Calculated properties

tetragonal MgK2F4 (I4/mmm), electron transport by r²SCAN+SOC → thermoelectric power (TEP) at 900 K with doping of 1e+18 per cubic centimetre -565 μV K⁻¹, thermoelectric power (TEP) at 900 K with doping of 1e+19 per cubic centimetre -368 μV K⁻¹, thermoelectric power (TEP) at 900 K with doping of 1e+20 per cubic centimetre -181 μV K⁻¹
cubic PtCaSi (P2_13), electron transport by r²SCAN+SOC (remark: The undoped crystal's own electrons and holes change the coefficient by 10 μV/K or more up to 10²¹ per cm³ at 300 K, up to 10²¹ at 600 K and up to 10²¹ at 900 K, and the second set's often at heavier doping and lower temperature too. Those values, of which some even have their sign reversed, hang on the overlap, and on giving electrons and holes the same relaxation time. HSE06 gives these bands no gap) → thermoelectric power (TEP) at 900 K with doping of 1e+18 per cubic centimetre 23 μV K⁻¹, thermoelectric power (TEP) at 900 K with doping of 1e+19 per cubic centimetre 23 μV K⁻¹, thermoelectric power (TEP) at 900 K with doping of 1e+20 per cubic centimetre 23 μV K⁻¹, thermoelectric power (TEP) at 900 K with doping of 1e+21 per cubic centimetre 23 μV K⁻¹